Computed values

When the aqueous cleavage of the Si-O bond of SiF3-OSiH3 (a cluster model of SiO2) by F⁻ (4 further explicit waters, etchant at 1 mol/L, associative path) is calculated with ωB97M-V/SMD//B3LYP-D4 (remark: this method missed its lab check), the electronic energy of the fourth intermediate relative to the separated reactants (adduct) is -91.5 kJ/mol, the electronic energy of the fifth transition state relative to the separated reactants (Si-O breaks) is -78.9 kJ/mol and the electronic energy of the product complex relative to the separated reactants is -98.0 kJ/mol.